First-principles data

1. type-B NiSi2(111)/Si(111) interface with In substituted for Si, areal density 1.95 × 10¹⁴ cm⁻²: DFT-HSE06 (remark: an idealized interface; the same calculation in r2SCAN failed its lab check) electron Schottky barrier height 0.94 eV, p-type SBH 0.21 eV